First-principles data

PET-OMat-S (machine-learned potential) predicts that the monoclinic Hf5C4N (110) surface (C2/m) (12.3 Å thin film) has an E_surf of 3.3 J/m2.
DFT (LDA) gives the tetragonal NpPd2Ge2 (100) surface (I4/mmm) (8.2 Å thin film) an E_surf of 1.7 J/m2.
r2SCAN+SOC gives the tetragonal Au2Sn (101) surface (I4/mmm) (13.6 Å thin film) (remark: doubtful: it includes the strain energy of another functional's geometry) an E_surf of 0.6 J/m2.
PBEsol+D3(BJ) gives the tetragonal Sr5Se4Te (100) surface (I4/m) (5.0 Å thin film) (remark: doubtful: it includes the strain energy of another functional's geometry) an E_surf of 0.8 J/m2.
DFT-r2SCAN gives the monoclinic Y4RhNi (001) surface (C2/c) (10.1 Å thin film) an E_surf of 1.1 J/m2.
DFT-r2SCAN gives the hexagonal Nb2CoNi3 (10-10) surface (P63/mmc) (12.3 Å thin film) (remark: doubtful) an E_surf of 2.5 J/m2.
PET-OMat-S (machine-learned potential) predicts that the (110) surface of FeNi2 (I4/mmm) (3.5 Å film) has an E_surf of 2.4 J/m2.
r2SCAN+SOC predicts that the orthorhombic In2TeMoO8 (010) surface (Cmmm) (10.4 Å thin film) has an E_surf of 0.5 J/m2.
DFT-HSE06 predicts that the monoclinic Ag2CuIn4 (001) surface (C2/m) (5.4 Å thin film) (remark: doubtful: it includes the strain energy of another functional's geometry) has an E_surf of 0.6 J/m2.
HISS predicts that the (010) surface of Sc6Ir5Pt (Cmmm) (19.9 Å film) (remark: doubtful: it includes the strain energy of another functional's geometry) has an E_surf of 2.4 J/m2.
DFT-r2SCAN gives the (001) surface of YAsTe (Pnma) (4.0 Å film) an E_surf of 0.5 J/m2.
MACE-MPA-0 (machine-learned potential) gives the (110) surface of CoPtCu2 (P4mm) (5.6 Å film) an E_surf of 1.7 J/m2.
DFT-r2SCAN predicts that the cubic MgAgCuIn (110) surface (F-43m) (9.2 Å thin film) (remark: doubtful: the cells may differ in a second way, such as a distortion that only some of them made, so their differences needn't come from the stated change) has an E_surf of 0.8 J/m2.
DFT-HSE06 gives the tetragonal FeCo2Pt5Ni2 (110) surface (P4/mmm) (7.6 Å thin film) (remark: doubtful: it includes the strain energy of another functional's geometry) an E_surf of 1.9 J/m2.
PET-OMat-S (machine-learned potential) gives the (001) surface of ErCoSi2 (Cmcm) (3.9 Å film) an E_surf of 1.5 J/m2.
r2SCAN+D3(BJ) predicts that the (11-20) surface of In2Ga3AsSb4 (R3m) (4.4 Å film) (remark: doubtful: it includes the strain energy of another functional's geometry) has an E_surf of 0.5 J/m2.